First-principles data

According to DFT-r2SCAN, RuNi₃Ge₂ [P4mm] has a calculated band gap of 0.00 eV.